First-principles data

Q: What does DFT (r2SCAN) give for Ca2Rh4InGe3 (P-4m2)?
A: The Ca-3d N(E$_F$) per eV per Ca atom is 0.25, the Rh-4d N(E$_F$) per eV per Rh atom is 0.44, the In-5s N(E$_F$) per eV per In atom is 0.065, the In-5p N(E$_F$) per eV per In atom is 0.36, the Ge-4s N(E$_F$) per eV per Ge atom is 0.047 and the Ge-4p N(E$_F$) per eV per Ge atom is 0.35.

Task: estimate the DFT (r2SCAN) result for Sr2Pt2Cd (Immm).
Answer: Sr-4d N(E$_F$) per eV per Sr atom 0.44, Pt-5d N(E$_F$) per eV per Pt atom 0.20 and Cd-4d N(E$_F$) per eV per Cd atom 0.011

Task: estimate the DFT (r2SCAN) result for ZrMn$_2$CP (Cmcm, No. 63).
Answer: Zr-4d N(E$_F$) per eV per Zr atom 0.38, Mn-3d N(E$_F$) per eV per Mn atom 0.83, C-2p N(E$_F$) per eV per C atom 0.14 and P-3p N(E$_F$) per eV per P atom 0.17

Task: estimate the DFT (r2SCAN) result for PtAg$_3$Au$_{12}$ (P4/mmm, No. 123).
Answer: Pt-5d N(E$_F$) per eV per Pt atom 0.29, Ag-4d N(E$_F$) per eV per Ag atom 0.038 and Au-5d N(E$_F$) per eV per Au atom 0.084